Simulation summary

* Ti2VMo2 (11-20) surface (space group R-3m): r2SCAN adsorption energy of the undissociated H2O molecule with the r²SCAN meta-GGA -0.97 eV
* KNa2CuO2 (110) surface (space group I4mm): r2SCAN (remark: may be polar) surface energy per unit area 0.91 J m⁻²